Computed values

TASK gives defect complex of an oxygen vacancy and an added sulfur atom near the a-SiO2/a-InGaZnO4 heterointerface (model 2) (1.7 Å into the a-SiO2 from interface 1) (remark: one site in one model; shallow levels aren't counted) a stable charge with the Fermi level at the VBM of amorphous InGaZnO4 of 2 e and a stable charge with the Fermi level at the CBM of amorphous InGaZnO4 of 0.00 e.